Computed values

Calculations on La2Ir2Si [C2/c, no. 15] with DFT (LDA) yield a magnetic moment of 0.00 μB per atom.
Calculations on Bi2Ti4O11 [C2/m] with DFT-HSE06 yield a magnetic moment of 0.00 μB per atom.
Calculations on Bi24Ga7BO48 [Cm] with r²SCANh yield a magnetic moment of 0.00 μB per atom.
Calculations on Ta5Mo [P4/mmm, no. 123] with DFT (LDA) yield a magnetic moment of 0.00 μB per atom.
Calculations on Lu2ZrO5 [P1, no. 1] with DFT-r2SCAN yield a magnetic moment of 0.00 μB per atom.
Calculations on Co7SnB16O32 [C2, no. 5] with r²SCAN+U yield a magnetic moment of 0.05 μB per atom.
With r²SCAN+rVV10, we obtain for SrPd3Cu2 [P6/mmm, no. 191] a magnetic moment of 0.00 μB per atom.
Calculations on Er2Mo3Si4 [P2_1/c, no. 14] with DFT-r2SCAN (remark: 4f moments left out) yield a magnetic moment of 0.00 μB per atom.